Computed values

| formula | space group | system | functional | result | experiment |
|---|---|---|---|---|---|
| FeCoAl4 | P4/mmm | - | r2SCAN meta-GGA | crystallographic density Dx 3.98 g/cm^3; formation energy ΔEcp relative to the most competing phases 283 meV atom⁻¹; E_coh 4.02 eV atom⁻¹; N(EF) 0.63 per eV per atom | - |
| CaSiO2 | Imma | - | r2SCAN meta-GGA | crystallographic density Dx 3.05 g/cm^3; formation energy ΔEcp relative to the most competing phases 370 meV atom⁻¹; E_coh 5.65 eV atom⁻¹ | - |
| TiPtCu2 | Pnma | - | r2SCAN meta-GGA | crystallographic density Dx 11.40 g/cm^3; formation energy ΔEcp relative to the most competing phases 11 meV atom⁻¹; E_coh 5.04 eV atom⁻¹; N(EF) 0.47 per eV per atom | - |
| YNbPd2Se5 | P3 | - | r²SCAN+rVV10 | crystallographic density Dx 6.46 g/cm^3; formation energy ΔEcp relative to the most competing phases 89 meV atom⁻¹; E_coh 4.73 eV atom⁻¹; N(EF) 0.33 per eV per atom | - |
| Cu3O4 | P21 | - | r²SCAN+U | crystallographic density Dx 6.00 g/cm^3; formation energy ΔEcp relative to the most competing phases 78 meV atom⁻¹ | - |
| SiAs2Se5 | P-1 | - | r²SCAN+rVV10 | crystallographic density Dx 4.14 g/cm^3; formation energy ΔEcp relative to the most competing phases 61 meV atom⁻¹; E_coh 3.27 eV atom⁻¹ | - |
| BeO | Fdd2 | - | r2SCAN meta-GGA | crystallographic density Dx 2.65 g/cm^3; E_coh 6.04 eV atom⁻¹ | BeO (P63mc): cohesive energy 281 kcal/mol (experimental atomization energy per formula unit); BeO (wurtzite, P63mc): density 3.01 g/cm³ (X-ray density) |
| Sb2Po2S | R-3m | - | r²SCAN+rVV10 | crystallographic density Dx 7.41 g/cm^3; formation energy ΔEcp relative to the most competing phases 8 meV atom⁻¹; E_coh 2.83 eV atom⁻¹; N(EF) 0.00 per eV per atom | - |
| MgSnSe | P4/nmm | - | r²SCAN+rVV10 | crystallographic density Dx 5.39 g/cm^3; formation energy ΔEcp relative to the most competing phases 77 meV atom⁻¹; E_coh 3.57 eV atom⁻¹; N(EF) 0.17 per eV per atom | - |
| NbSiO4 | Pnma | - | r2SCAN meta-GGA | crystallographic density Dx 4.43 g/cm^3; formation energy ΔEcp relative to the most competing phases 82 meV atom⁻¹; E_coh 6.57 eV atom⁻¹ | - |
| SrVO3F | Pnma | - | r²SCAN+rVV10 | crystallographic density Dx 4.30 g/cm^3; formation energy ΔEcp relative to the most competing phases -3 meV atom⁻¹; E_coh 5.94 eV atom⁻¹ | - |
| CuVF4 | P21212 | - | r²SCAN+U | crystallographic density Dx 4.42 g/cm^3; formation energy ΔEcp relative to the most competing phases 121 meV atom⁻¹; N(EF) 0.57 per eV per atom | - |
| Ni2ZrS4 | P21/m | - | r²SCAN+rVV10 | crystallographic density Dx 4.91 g/cm^3; formation energy ΔEcp relative to the most competing phases 39 meV atom⁻¹; E_coh 5.03 eV atom⁻¹; N(EF) 0.24 per eV per atom | - |
| Al2VO4 | Imma | - | r2SCAN meta-GGA | crystallographic density Dx 4.19 g/cm^3; formation energy ΔEcp relative to the most competing phases 71 meV atom⁻¹; E_coh 6.27 eV atom⁻¹ | - |
| RbBaBi6 | Fm-3m | - | r²SCAN+rVV10 | crystallographic density Dx 9.28 g/cm^3; formation energy ΔEcp relative to the most competing phases 119 meV atom⁻¹; E_coh 2.62 eV atom⁻¹; N(EF) 0.56 per eV per atom | - |
| SrMo2O5 | Pmmm | - | r2SCAN meta-GGA | crystallographic density Dx 5.15 g/cm^3; formation energy ΔEcp relative to the most competing phases 305 meV atom⁻¹; E_coh 5.61 eV atom⁻¹; N(EF) 0.34 per eV per atom | - |
| Co6B | P2/c | - | r2SCAN meta-GGA | crystallographic density Dx 8.71 g/cm^3; formation energy ΔEcp relative to the most competing phases 38 meV atom⁻¹; E_coh 4.98 eV atom⁻¹; N(EF) 0.64 per eV per atom | - |
| Ge2Sb2Te5 | R-3m | - | vdW-DF3-opt2 | crystallographic density Dx 6.18 g/cm^3; formation energy ΔEcp relative to the most competing phases 28 meV atom⁻¹; N(EF) 0.07 per eV per atom | Ge2Sb2Te5 (phase not stated): density 6.15 g/cm³ (approximate) |
| SrRu2O6 | P-31m | - | r2SCAN meta-GGA | crystallographic density Dx 5.18 g/cm^3; E_coh 5.16 eV atom⁻¹ | - |
| Sc2Sn3N4 | P21/m | - | r²SCAN+rVV10 | crystallographic density Dx 6.16 g/cm^3; formation energy ΔEcp relative to the most competing phases 113 meV atom⁻¹; E_coh 5.12 eV atom⁻¹; N(EF) 0.10 per eV per atom | - |
| Zn3VO5 | C2/m | - | r²SCAN+U | crystallographic density Dx 5.78 g/cm^3 | - |
| La2MoN3 | P21/m | - | r2SCAN meta-GGA | crystallographic density Dx 7.72 g/cm^3; E_coh 5.87 eV atom⁻¹; N(EF) 0.375 per eV per atom | - |
| Mn4Ir2Ga2C | P4/mmm | - | r2SCAN meta-GGA | crystallographic density Dx 10.26 g/cm^3; E_coh 4.78 eV atom⁻¹; N(EF) 0.248 per eV per atom | - |
| AlWO2Cl4 | C2/m | - | r²SCAN+U+rVV10 | crystallographic density Dx 4.27 g/cm^3; formation energy ΔEcp relative to the most competing phases 37 meV atom⁻¹ | - |
| Hg2IF | P-421m | - | r²SCAN+rVV10 | crystallographic density Dx 8.00 g/cm^3; formation energy ΔEcp relative to the most competing phases 59 meV atom⁻¹; E_coh 1.73 eV atom⁻¹ | - |
| W2Si5 | I4/mmm | no spin | r2SCAN meta-GGA | crystallographic density Dx 8.60 g/cm^3; E_coh 5.70 eV atom⁻¹; N(EF) 0.272 per eV per atom | - |
| CuS2 | C2/m | - | r2SCAN meta-GGA | crystallographic density Dx 4.24 g/cm^3; formation energy ΔEcp relative to the most competing phases 28 meV atom⁻¹; E_coh 3.43 eV atom⁻¹; N(EF) 0.43 per eV per atom | CuS2 (pyrite type, Pa-3): density 4.24 g/cm³ |
| AgVO2(NO3) | P21/m | - | r²SCAN+U+rVV10 | crystallographic density Dx 4.20 g/cm^3; formation energy ΔEcp relative to the most competing phases 82 meV atom⁻¹ | - |
| GeIrO3 | Pm | - | r2SCAN meta-GGA | crystallographic density Dx 10.09 g/cm^3; formation energy ΔEcp relative to the most competing phases 83 meV atom⁻¹; E_coh 5.20 eV atom⁻¹; N(EF) 0.25 per eV per atom | - |
| Cs5KAsI3 | P21/m | - | r2SCAN meta-GGA | crystallographic density Dx 3.58 g/cm^3; formation energy ΔEcp relative to the most competing phases 20 meV atom⁻¹; E_coh 2.32 eV atom⁻¹ | - |
| BaFe4O7 | P63/m | - | r²SCAN+U | crystallographic density Dx 4.91 g/cm^3 | - |
| MoRe2Os5C2 | P-6m2 | - | r2SCAN meta-GGA | crystallographic density Dx 19.11 g/cm^3; formation energy ΔEcp relative to the most competing phases 69 meV atom⁻¹; E_coh 7.68 eV atom⁻¹; N(EF) 0.44 per eV per atom | - |